Computed values

According to GGA-PBE, a 2D sheet of GaSe (gallium selenide) has a lattice constant a of 3.824 Å and a height between the outermost atoms of 4.832 Å. At the GGA-PBEsol level, hexagonal tungsten disilicide shows a lattice constant a of 4.576 Å, a lattice constant c of 6.603 Å, a density of 9.985 g/cm³, a mean distance to the nearest neighbour of 2.561 Å and a shortest distance between two atoms of 2.555 Å. In the lab, it shows a = 4.614, c = 6.414 Å (CrSi2 type, hexagonal, 300 K) and a density of 10.12 g/cm³ (CrSi2 type (C40), X-ray density).